Simulation summary

At the r2SCAN+rVV10 level, the reaction Hf-O + H2S → Hf-SH + H-O of one molecule with one Hf-O bond in HfO₂ glass (product of attack at the Hf of one HfO5 unit, on a typical 2.01 Å bond whose leaving O was shared by 3 Hf at 104° and 137° to it) (remark: a learned potential made the glass; other bonds change too; the attacked bond doesn't fully break) shows an attacked-Hf Bader charge of 2.52 e, a net atomic charge of the leaving O from Bader analysis of -1.32 e, a QTAIM charge of the molecule's S atom of -0.54 e and a net Bader charge on the transferring H of 0.63 e. According to r2SCAN+rVV10, the reaction Hf-N + H2 → Hf-H + H-N of one molecule with one Hf-N bond in Hf₂Si₂O₅N₂ glass (transition structure for one typical scissile bond (originally 2.46 Å), attack at Hf bearing 5 O and 3 N, leaving-group N attached to 1 Si and 3 Hf at 94°, 94° and 127° to the intact bond) (remark: a learned potential made the glass; a higher saddle may lie on the way) has an attacked-Hf Bader charge of 2.45 e, a net atomic charge of the leaving N from Bader analysis of -1.79 e, a QTAIM charge of the molecule's attacking H atom of -0.41 e and a net Bader charge on the transferring H of 0.32 e.